formula  space group  case  functional  remark  CBM depth below vacuum [eV]  lab value
BaSiN2  Cmce  (001) surface, 7.6 Å film  HSE06@PBE  -  1.09  -
monoclinic Ga₂S₃(010) surface  Cc, monoclinic  9.6 Å film  HSE06@PBE  -  3.92  -
MoW2S3Te3  -  sheet  DFT (PBEsol)  doubtful  4.74  -
cubic SrCl₂(110) surface  -  17.1 Å film  DFT (PBE)  -  1.14  -
LiGaSe₂(112̄0) surface  R3m, rhombohedral  6.1 Å film  MS2  -  4.25  -
chalcopyrite BeSnAs2  I-42d  (110) surface, 7.9 Å film  RPBE  -  4.19  -
1T-SnSe2  P-3m1  sheet, 2 layers  r2SCAN+D3(BJ)  -  5.28  SnSe2 (P-3m1): electron affinity = 5.18 eV (n-type)
Al₂CTe(112̄0) surface  R3m, rhombohedral  7.3 Å film  HSE06@PBE  -  3.57  -
rock-salt CaO  Fm-3m  (110) surface, 5.1 Å film  DFT (PBE)  -  1.91  CaO (Fm-3m): electron affinity = 0.8 eV (approximate)
NaSnN  P63mc  (11-20) surface, 6.6 Å film  DFT-LDA  -  2.78  -
InSb  -  film, in (110) orientation,, about 11 Å thick  DFT (PBEsol)  -  4.00  -
CdCl₂  R3̄m, rhombohedral  freestanding sheet, 2 layers  PBEsol+D3  -  3.79  -
Li₂GeO₃(100) surface  Cmc2₁, orthorhombic  14.5 Å film  PBE+D3(BJ)  -  2.15  -
InAlPAs(112̄0) surface  R3m, rhombohedral  10.2 Å film  DFT (r2SCAN)  -  4.28  -
SnPtSe₃S  -  freestanding sheet  PBE0@PBE  -  4.15  -
CdHg₄Se₄Te(010) surface  Imm2, orthorhombic  9.0 Å film  DFT (PBE)  -  4.68  -